Computed values

Compound; Space group; Functional; States at the Fermi level [per eV per atom]
CaMg17Y; R3m; r²SCAN; 0.42
Bi5InSr8; I-4; r2SCAN+rVV10; 0.32
Ca2YCu2Al7; R-3m; r²SCAN; 0.36
BCo2GeLa; I4mm; r²SCAN; 0.53
Hf3CAs; Cmcm; r²SCAN; 0.36
AlNb8; Fmmm; r²SCAN; 0.94
Mo4Fe2N; Fd-3m; r²SCAN; 0.72
Ru3Sc2Sn; P-3m1; r²SCAN; 0.67
Ru2V5W; I4/mmm; r²SCAN; 0.62
Ag2Ca2Si; Immm; r²SCAN; 0.28
PdZn11Zr; C2/m; r²SCAN; 0.26
IrZn4; C2/c; r²SCAN; 0.33
Ge3Ir4SbSr2; P-4m2; r²SCAN; 0.45
MgPt9Sn2; P4/mmm; r²SCAN; 0.59
Al6GaSc; Cmmm; r²SCAN; 0.35
GaSnS3; P21; r2SCAN+rVV10; 0.20